DFT results

Formula	Symmetry	System	Method	Remark	⁷⁵As isotropic hyperfine coupling constant a_iso [MHz]	⁷⁵As dipolar hyperfine coupling A_dip (A∥ = A_iso + 2A_dip) [MHz]
zinc-blende GaAs	F-43m	Sn on Ga's site next to interstitial H, charge +1, spin 1/2, about C3v symmetry, nucleus: As with 3 Ga at 2.47 Å and 1 Sn at 2.60 Å, 2.6 Å from the atom with the most spin, mean of 3 alike	HSE06 hybrid DFT	this charge is never the stable one; the isotropic part lacks core polarization; in a test radical the isotropic part was over 25% off the all-electron value	28.4	27.1